Computed values

Crystal, System, Method, Remark, Stable charge state across the a-InGaZn4O7 band gap [e]
an O vacancy with added H near the interface of amorphous Al2O3 on amorphous InGaZn4O7, 0.4 Å into the amorphous Al2O3 from interface 2, HISS, one site in one model; shallow levels aren't counted; the passivant doesn't stay bonded at the defect; a nearby site is lower; a lower state of another sort isn't counted; includes a wider rearrangement of the stack, 3
O vacancy decorated with H and F near the interface of amorphous HfO2 on amorphous InGaZn4O7, "d_int = 0.2 Å (in a-HfO2, from interface #1)", HISS, one site in one model; shallow levels aren't counted; includes a wider rearrangement of the stack, 2